V(Si) in β-Si₃N₄ (0 charge state, spin-1, near-Cs symmetry) was studied in PBEsol on HSE06 geometries, where its total spin population on the N atoms equals 1.97 electrons and its total spin population on the Si atoms equals 0.03 electrons.